DFT results

| Formula | System | Theory | Remark | Result |
|---|---|---|---|---|
| H-covered Si(110) | reaction PH3(g) + H* → PH2* + H2(g) (exchange with a surface group; the two bonds swap partners) at a surface Si atom, 1.25 nm² cell | RPBE//r²SCAN+rVV10 | not checked against measurements | adsorption energy before reaction (negative if bound) 0.07 eV; reaction energy (from the separated reactants to the separated products) 0.15 eV; reaction energy (from the separated reactants to the adsorbed products, before desorption) 0.16 eV; desorption energy of the gaseous product -0.01 eV |
| SiO₂(101) surface (α-cristobalite) bearing 4.9 OH/nm² as single silanols | reaction Hf-O-H* + SiH3(NiPr2) → Hf-O-SiH3* + HNiPr2 (next cycle's ligand exchange; following O-H* + HfCl4 → O-HfCl3* + HCl and then O-HfCl3* + H2O → O-HfCl2(OH)* + HCl and then O-HfCl2(OH)* + H2O → O-HfCl(OH)2* + HCl and then O-HfCl(OH)2* + H2O → O-Hf(OH)3* + HCl; the grafted Hf is bonded to one O and one OH of the surface), 1.63 nm² supercell | ωB97M-V//r²SCAN+rVV10 | not checked against measurements | adsorption energy before reaction (negative if bound) -0.84 eV; reaction energy (from the separated reactants to the separated products) -0.74 eV; reaction energy (from the separated reactants to the separated products, at the best site found) -0.83 eV; reaction energy (from the separated reactants to the adsorbed products, before desorption) -1.52 eV; desorption energy of the gaseous product 0.78 eV |